{"compound": "low-cristobalite BeF₂", "system": "neutral F self-interstitial, 48-site supercell", "method": "BEEF-vdW", "cell spin magnetic moment [μ_B]": 1, "largest atomic spin magnetic moment [μ_B]": 0.348}
{"compound": "Pt₃S₄Te₂", "space_group": "C2/m, monoclinic", "system": "neutral Te vacancy defect, vs. pure elements, 27 atoms/cell", "method": "optB88-vdW", "formation energy [eV]": 1.85}
{"compound": "B₅N₂P₂As", "space_group": "I-4m2, tetragonal", "method": "DFT-r2SCAN", "ΔH_f [eV per atom]": -0.17}
{"compound": "CaCu₈Zn₄", "space_group": "C2/m, monoclinic", "system": "Hg substituting for Zn, 1/8 substitution", "method": "HSE12", "density of states within about 0.4 eV of the Fermi energy [states/eV per atom]": 0.269}
{"compound": "Ag5In2Sn", "space_group": "Pmmm", "system": "Zn substituting for In, 25% Zn", "method": "DFT-PBEsol", "density of states within about 0.4 eV of the Fermi energy [states/eV per atom]": 0.310}
{"compound": "MoO₂", "space_group": "Fm-3m, cubic", "system": "P substituting for O, 1/32 substitution", "method": "vdW-DF2", "remark": "doubtful: it includes the strain energy of another functional's geometry", "substitutional energy [eV]": 6.32}
{"compound": "Ir₂CoPt", "space_group": "P4mm, tetragonal", "system": "(110) slab, 5.7 Å slab", "method": "vdW-DF-C09", "remark": "doubtful: it includes the strain energy of another functional's geometry", "surface energy per unit area [J m-2]": 3.50}
{"compound": "HgZn₅Se₆", "space_group": "P1, triclinic", "system": "neutral Se vacancy defect (site 3 of 6), vs. pure elements, 24 atoms/cell", "method": "DFT-HSE06", "remark": "doubtful: it includes the strain energy of another functional's geometry", "formation energy [eV]": 1.77}
{"compound": "Ca2Zn4Ga3Si", "space_group": "P-4m2", "system": "neutral Ca vacancy, 30-atom cell, from the pure elements", "method": "DFT-r2SCAN", "formation energy [eV]": 3.30}
{"compound": "HgBiAs", "space_group": "P3m1, trigonal", "system": "(11-20) slab, 10.2 Å slab", "method": "DFT (LDA)", "remark": "doubtful: it includes the strain energy of another functional's geometry", "surface energy per unit area [J m-2]": 0.44}
{"compound": "RuCuZn₂", "space_group": "P4/mmm, tetragonal", "method": "rMS-RPBEl", "density of states within about 0.4 eV of the Fermi energy [states/eV per atom]": 0.387}
{"compound": "Ir₆InAl", "space_group": "P4/mmm, tetragonal", "method": "HISS", "density of states within about 0.4 eV of the Fermi energy [states/eV per atom]": 0.646}
{"compound": "BaCdO₂", "space_group": "Pnma, orthorhombic", "system": "(001) slab, 11.9 Å slab", "method": "DFT-HSE06", "ionization potential (IP) [eV]": 6.00}
{"compound": "Cs2SrMnBr6", "space_group": "P-3m1", "system": "(10-10) surface, 6.7 Å film", "method": "WC", "remark": "doubtful: it includes the strain energy of another functional's geometry", "surface energy per unit area [J m-2]": 0.08}
{"compound": "Ti₃Co₂Cu₃", "space_group": "P-62m, hexagonal", "system": "(10-10) slab, 11.2 Å slab", "method": "DFT-r2SCAN", "surface energy per unit area [J m-2]": 2.69}
{"compound": "TiVS₂", "space_group": "P-31m, trigonal", "method": "vdW-DF2", "remark": "doubtful", "TiS–VS mixing energy (P63/mmc endmembers as reference) [meV/atom]": -0.750}
{"compound": "NbVB₂", "space_group": "I4₁md, tetragonal", "method": "GAM", "remark": "doubtful: it includes the strain energy of another functional's geometry", "VB–NbB mixing energy (I41/amd endmembers as reference) [meV/atom]": 58.61}
{"compound": "Hf₂Sn", "space_group": "I4/mmm, tetragonal", "system": "(001) slab, 9.6 Å slab", "method": "vdW-DF-C09", "WF [eV]": 3.39}
{"compound": "HfNb3C4", "space_group": "Cmmm", "method": "DFT-PBEsol", "density of states within about 0.4 eV of the Fermi energy [states/eV per atom]": 0.331}
{"compound": "YScPd", "space_group": "P31m, trigonal", "system": "Zn substituting for Sc, 1/9 substitution", "method": "r2SCAN+SOC", "remark": "doubtful: it includes the strain energy of another functional's geometry", "substitutional energy [eV]": -0.29}
{"compound": "Y2NiIn", "system": "(110) film, about 7 Å thick (on the ordered crystal's own axes), with Mg for the outermost In", "method": "DFT-r2SCAN", "density of states within about 0.2 eV of the Fermi energy [states/eV per atom]": 0.842}
{"compound": "TaNbVN3", "space_group": "P3m1", "system": "C substituting for N (next to 3 Nb and 3 Ta), 8.33% C", "method": "DFT-r2SCAN", "a-axis lattice constant [Å]": 2.899, "c [Å]": 8.394, "⟨d_NN⟩ (dopant site, 6-fold coordination) [Å]": 2.210, "relative change in volume per atom [%]": 0.451}
{"compound": "Cu₂CdSiS₄", "space_group": "Pmn2₁, orthorhombic", "method": "BEEF-vdW", "calculated largest eigenvalue gap in the neighborhood of the Fermi level [eV]": 1.173, "calculated E_LUMO − E_HOMO [eV]": 1.173, "experimental value": "band gap = 2.45 eV (wurtz-stannite, 300 K, indirect)"}
{"compound": "VRuCoGa", "space_group": "F-43m, cubic", "system": "(110) slab, 6.2 Å slab", "method": "DFT-r2SCAN", "remark": "doubtful", "WF [eV]": 4.70}